Calculated properties

crystal, case, theory, remark, result
amorphous indium-gallium oxide (1:1 In:Ga), "In atom (bonded to 5 O and 1 H; to 5 O without the defect; 1.91 Å from the defect) at interstitial H (charge -1; as H on metal; nearest metals Ga at 1.7 Å, In at 1.9 Å, Ga at 2.9 Å, Ga at 3.0 Å and In at 3.5 Å)", DFT-r2SCAN, "such values missed their lab check, which had only other elements; a learned potential made the glass; usually not the lowest form at this charge", quadrupole coupling C_Q of ¹¹⁵In -63 MHz; field-gradient asymmetry η 0.69
Rh(111) (one adatom), "reaction Rh(acac)3* → Rh(acac)3(g) at the added Rh atom (originally bonded to 3 Rh), 1.55 nm² cell", rev-vdW-DF2//r2SCAN+rVV10, not checked against measurements; a state may be metastable; crowded by its periodic images; its electronic state is in doubt; r2SCAN+rVV10's magnetism here may be an artefact, desorption energy of the etch product 3.03 eV
clean β-Ga2O3(010) surface, "surface Ga atom (bonded to 5 O; 1.8 Å below the adsorbate-free surface's top heavy atom) beside reacted SiH2I2 (split into SiH2 (on O) and 2 × I (on Ga)), coverage 0.73 per nm²", HSE06 ΔSCF on r2SCAN+rVV10 geometries, "its lab check passed, but had no case like this; the surface is metastable, as it has a lower form; other products may be lower", core-level Ga 2p3/2 binding-energy shift (relative to the substrate's own line) 0.75 eV
near-interface oxygen interstitial in SiO2/Si(001) model 2, "5.7 Å into the amorphous SiO2 from interface 2, bonded to 1 O + 1 Si at charge 0, bonded to 2 Si at charge -2", DFT-HSE06, one site in one model; this method missed its lab check, effective correlation energy U (charge -1) -0.60 eV
"HfO2 (polar orthorhombic, No. 29) doped with Y and V on 6.25% and 6.25% of the cation sites respectively", "stress-free, one quasi-random Hf28Y2V2O64 cell, uniform polarization reversal through the tetragonal structure", DFT-r2SCAN, the same calculation in r2SCAN+rVV10 missed its lab check; the tetragonal structure is distorted; real films switch at far lower fields, intrinsic coercive field from the path's steepest slope (forward) 9.9 MV/cm; intrinsic coercive field from the path's steepest slope (backward) 13.4 MV/cm
bare Ru(0001) slab, "C atom (bonded to 3 H and C) of intact adsorbed HNEtMe, coverage 0.99 per nm²", r2SCAN ΔSCF on r2SCAN+rVV10 geometries, not checked against measurements, "core-level C 1s binding-energy shift (relative to C bonded to 3 H and C in gaseous HNEtMe, after adding the adsorbate-free surface's work function) -0.85 eV; initial-state part of the C 1s shift (relative to C bonded to 3 H and C in gaseous HNEtMe, after adding the adsorbate-free surface's work function) 1.66 eV; final-state (screening) part of the C 1s shift (relative to C bonded to 3 H and C in gaseous HNEtMe, after adding the adsorbate-free surface's work function) -2.51 eV"
"MgZnO2 in space group Pmc2₁ with 3.12% Nb substitution on the Zn sublattice, 6.6×10²⁰ cm⁻³", "ordered alloy, periodic array of neutral dopants, at the undoped r2SCAN lattice, no spin-orbit coupling", LAK on r2SCAN geometries, not checked against measurements, "band velocity relative to the undoped band's (corrected for the array's band folding, at the Fermi surface) 0.98; spectral weight kept by the unfolded band (at the Fermi surface) 97 %; share of the band on Nb (at the Fermi surface) 1.3 %; share of the band on the replaced atom before doping (at the Fermi surface) 1.0 %"
cuprite Cu2O, Ir_Cu, DD-RSH-CAM, this charge state isn't settled, "distance from the Ir atom to its nearest neighbour, O (charge +2) 2.05 Å; displacement of the Ir atom from the lattice site (charge +2) 0.05 Å; distance from the Ir atom to its nearest neighbour, O (charge +1) 1.98 Å; displacement of the Ir atom from the lattice site (charge +1) 0.00 Å; distance from the Ir atom to its nearest neighbour, O (charge 0) 1.99 Å; displacement of the Ir atom from the lattice site (charge 0) 0.00 Å"
the gas-phase ligand exchange MoH2Cl2 + SiH4 → MoH3Cl + SiH3Cl, -, ωB97X-D3(BJ), -, Mo-Cl distance (reacting bond in the first reactant) 2.23 Å; Mo-Cl Mayer bond order (reacting bond in the first reactant) 1.09; Hirshfeld charge on the Mo in the first reactant 0.56 e; Si-H distance (reacting bond in the second reactant) 1.48 Å; Si-H Mayer bond order (reacting bond in the second reactant) 0.96; Hirshfeld charge on the Si in the second reactant 0.29 e
gaseous SiH(OH)3, name: trihydroxysilane, binary-encounter-Bethe (BEB) theory on G0W0 levels//ωB97X-D3(BJ), not checked against measurements, "electron-impact ionization rate coefficient (Maxwellian electrons, kT = 2 eV) 7.8e-17 m³/s; electron-impact ionization rate coefficient (Maxwellian electrons, kT = 3 eV) 9.2e-16 m³/s; electron-impact ionization rate coefficient (Maxwellian electrons, kT = 5 eV) 7.9e-15 m³/s; electron-impact ionization rate coefficient (Maxwellian electrons, kT = 10 eV) 5e-14 m³/s"
"Ga,F-codoped t-Hf0.5Zr0.5O2 (P42/nmc) with 3.12% Ga on the cation sublattice and 1.56% F on the anion sublattice", "stress-free, one quasi-random Zr16Hf15GaO63F cell", r2SCAN+rVV10, -, mean bond length of F 2.230 Å
vapor-phase SiCl2 insertion into a bond of SiH(CH3)3 producing CH3Si(CH3)2SiHCl2, -, r2SCAN-D4//ωB97X-D3(BJ), -, reaction enthalpy at 298 K -157.3 kJ/mol